DFT results

| Compound | Method | Remark | Dopant-induced volume change ΔV [Å³] | Energy change remaining after removal of the dopant [eV] | Magnitude of the residual volume change after removing the dopant [Å³] |
|---|---|---|---|---|---|
| Al_Si at the a-Ni0.50Si0.50/Si contact (plane 2, site 3, 4 Si neighbours, sample 4) | r2SCAN | - | 0.935 | 0.0012 | 0.029 |
| Al in a void of the film (site 1, with 1 Ti, 2 Ge and 1 Si as neighbours) at a contact of amorphous Ti0.50(Si,Ge)0.50 on Si0.5Ge0.5, sample 11 | r2SCAN | - | 0.677 | 0.0015 | 0.32 |
| Ga for Si in plane 3 (site 1, with 4 Si as neighbours) at a contact of amorphous Ti0.50Si0.50 on Si, sample 14 | r2SCAN | the film changed | 5.18 | -0.086 | 4.4 |
| Si0.5Ge0.5 contacted by amorphous Ti0.50(Si,Ge)0.50 (sample 2) with Sb in place of Ge at site 3 of plane 4 (neighboring atoms: 1 Ge, 3 Si) | r2SCAN | - | 8.63 | 0.00065 | 0.10 |
| selenium impurity occupying silicon site 8 in plane 5, surrounded by 4 Si, at an amorphous Ti0.50Si0.50 contact on silicon (wide sample 1) | r2SCAN | - | 1.80 | 0.00049 | 0.26 |
| interstitial Sb in the amorphous film of an a-Ti0.50Si0.50/Si contact (site 2, 3 Ti and 6 Si neighbors, wide sample 7) | r2SCAN | - | 22.9 | 0.0018 | 0.29 |
| interstitial B in the amorphous film of an a-Ti0.50Si0.50/Si contact (site 1, 2 Ti and 4 Si neighbors, wide sample 8) | r2SCAN | - | 4.91 | 0.0023 | 0.0091 |
| phosphorus dopant replacing silicon at site 3 of plane 1, next to 2 Ti, 2 Ge and 2 Si atoms, at the interface between Si0.5Ge0.5 and amorphous Ti0.33(Si,Ge)0.67 (sample 4) | r2SCAN | - | -2.30 | 0.0017 | 0.22 |
| Ga for Ge in the film (site 7, with 7 Ti and 1 Ge as neighbours) at a contact of amorphous Ti0.50Ge0.50 on Ge, sample 1 | r2SCAN | - | 2.03 | 0.00015 | 0.20 |
| S substituting for Si on the film side of the interface between Si and amorphous Ti0.50Si0.50 (sample 3, site 5, coordinated by 8 Ti and 1 Si) | r2SCAN | - | 1.74 | 0.40 | 3.6 |
| Sn for Ge in plane 2 (site 4, with 1 Ti, 3 Ge and 1 Si as neighbours) at a contact of amorphous Ti0.33(Si,Ge)0.67 on Si0.5Ge0.5, sample 4 | r2SCAN | - | 6.19 | 0.00044 | 0.24 |
| B-for-Si substitution on the amorphous side of the Ti0.33(Si,Ge)0.67/Si0.5Ge0.5 junction (sample 4, site 7, local environment: 4 Ti, 2 Ge, 2 Si) | r2SCAN | - | -5.34 | 0.0018 | 0.23 |
| Si0.5Ge0.5 contacted by amorphous Ti0.50(Si,Ge)0.50 (sample 1) with Ga in place of Ge at site 4 of plane 4 (neighboring atoms: 2 Ge, 2 Si) | r2SCAN | - | -0.975 | 0.00051 | 0.059 |
| Sn-doped a-Ni0.50(Si,Ge)0.50/Si0.5Ge0.5 contact (sample 2, dopant on Ge site 4 in plane 3, next to 4 Si) | r2SCAN | - | 6.22 | -0.0031 | 0.30 |
| Sb_Si at the a-Ni0.50Si0.50/Si contact (plane 3, site 1, 4 Si neighbours, sample 3) | r2SCAN | - | 8.27 | 0.0012 | 0.23 |
| interstitial P in the amorphous film of an a-Zr0.50Si0.50/Si contact (site 2, 3 Zr and 3 Si neighbors, sample 2) | r2SCAN | - | 4.47 | -0.00084 | 0.26 |
| Sn-doped a-Ti0.50Si0.50/Si contact sample 15 (dopant on Si site 4, layer 2, coordination: 1 Ti + 4 Si) | r2SCAN | - | 8.93 | 0.0016 | 0.18 |
| P_Si at the a-Ti0.50Si0.50/Si contact (plane 5, site 1, 4 Si neighbours, sample 17) | r2SCAN | - | -1.19 | -3e-05 | 0.076 |
| S substituting for Ge on the film side of the interface between Ge and amorphous Ni0.50Ge0.50 (sample 3, site 2, coordinated by 2 Ni and 3 Ge) | r2SCAN | - | -3.85 | 0.00065 | 0.045 |
| Se_Si at the a-Ti0.33(Si,Ge)0.67/Si0.5Ge0.5 contact (sample 4, plane 5, site 1, neighbours: 1 Ge, 3 Si) | r2SCAN | - | 8.41 | 0.0011 | 0.24 |
| S_Si at the a-Hf0.50Si0.50/Si contact (plane 3, site 3, 4 Si neighbours, sample 4) | r2SCAN | - | 4.62 | 0.00033 | 0.17 |
| B substituting for Ge on the film side of the interface between Ge and amorphous Ni0.50Ge0.50 (sample 2, site 11, coordinated by 5 Ni and 2 Ge) | r2SCAN | - | -21.9 | 0.0022 | 0.63 |
| S_Ge at the a-Ti0.50(Si,Ge)0.50/Si0.5Ge0.5 contact (plane 2, site 3, 2 Ge + 2 Si neighbours, wide sample 1) | r2SCAN | - | -1.14 | 0.0022 | 0.27 |
| In substituting for Si on the film side of the interface between Si and amorphous Ti0.50Si0.50 (sample 15, site 4, coordinated by 6 Ti and 2 Si) | r2SCAN | - | 5.81 | 0.00088 | 0.032 |
| As for Si in plane 4 (site 1, with 4 Si as neighbours) at a contact of amorphous Ti0.50Si0.50 on Si, wide sample 5 | r2SCAN | - | 0.684 | 0.0017 | 0.14 |
| As_Si at the a-Ti0.50(Si,Ge)0.50/Si0.5Ge0.5 contact (sample 4, plane 5, site 1, neighbours: 1 Ge, 3 Si) | r2SCAN | - | 5.77 | 0.00077 | 1.6 |
| P-doped a-Pt0.50Si0.50/Si contact sample 3 (dopant on Si site 1, layer 1, coordination: 2 Pt + 2 Si) | r2SCAN | - | 0.484 | 0.00084 | 0.19 |